Computed values

Task: estimate the HSE06 result for Al2GaPN2 [C2, no. 5].
Answer: calculated bandgap energy 0.00 eV

Q: What does r2SCAN+SOC give for a scandium-on-zirconium substitution (11-fold site) in Zr6AuBi2 [P31m, no. 157] (site fraction 1/18)?
A: The electronic DOS in a window of about ±0.4 eV centered on the Fermi energy is 0.680 states/eV per atom.

Q: What does rev-vdW-DF2+U give for a vanadium-on-silicon substitution in SiWO5 [C2/c, no. 15] (site fraction 1/4)?
A: The total spin magnetic moment of the cell is 1 Bohr magnetons and the maximum site-projected spin moment is 0.573 Bohr magnetons.

Task: estimate the optPBE-vdW result for MoFe4 (101) [I4/m, no. 87] (d_slab = 7.9 Å) (remark: doubtful).
Answer: net spin moment 1.76 Bohr magnetons per atom

Task: estimate the r2SCAN result for YAlSi2 (10-11) [P-3m1, no. 164] (d_slab = 6.7 Å).
Answer: surface formation energy 1.45 J m⁻²

Q: What does HSE06 give for Sc2Pd3Sn2 (11-20) [R3m, no. 160] (d_slab = 9.1 Å) (remark: doubtful: it includes the strain energy of another functional's geometry)?
A: The surface formation energy is 1.29 J m⁻².

Q: What does r2SCAN give for Ba2CaBiO6 (11-20) [R-3, no. 148] (d_slab = 6.1 Å)?
A: The surface formation energy is 0.91 J m⁻².

Task: estimate the r2SCAN result for the (100) surface of V4NiGa [Cmmm] (7.8 Å film).
Answer: electronic DOS in a window of about ±0.2 eV centered on the Fermi energy 0.973 states/eV per atom

Task: estimate the optPBE-vdW result for Au substituting for Cu in La2Ni3CuAs4 [P-4m2] (1 in 4) (remark: doubtful: it includes the strain energy of another functional's geometry).
Answer: substitution energy E_sub 0.37 eV

Q: What does BEEF-vdW give for the (100) surface of W2RuPt [I4/mmm] (7.8 Å film)?
A: The WF is 4.93 eV.

Task: estimate the LDA result for an isolated sheet of GaBNP [C2/m, no. 12] (1 layer thick).
Answer: VBM depth below vacuum 5.79 eV

Task: estimate the PBEsol result for In2AlNAs2 (100) [I-4m2, no. 119] (d_slab = 4.0 Å).
Answer: surface formation energy 0.56 J m⁻²

Q: What does HSE06 give for the neutral copper interstitial in RbCrSe2 [R3m, no. 160] (relative to the pure elements, supercell of 28 atoms) (remark: doubtful: it includes the strain energy of another functional's geometry)?
A: The E_form is 1.50 eV.

Q: What does r2SCAN give for PdNiGe [P2_1/m, no. 11]?
A: The electronic DOS in a window of about ±0.4 eV centered on the Fermi energy is 0.219 states/eV per atom.

Q: What does EAM (force field) give for Ti2Pd2Ag [P4/mbm, no. 127]?
A: The elastic stiffness c44 is 49.04 GPa, the Poisson's ratio from the Hill-averaged bulk and shear moduli is 0.398, the longitudinal wave speed cL in a polycrystal is 4.415 km/s, the transverse acoustic velocity vT in polycrystalline form is 1.818 km/s and the θD from the mean sound velocity is 235.0 K.

Task: estimate the BEEF-vdW result for a zinc-on-silicon substitution in vanadium disilicide [P3_212, no. 153] (site fraction 1/18).
Answer: electronic DOS in a window of about ±0.4 eV centered on the Fermi energy 0.473 states/eV per atom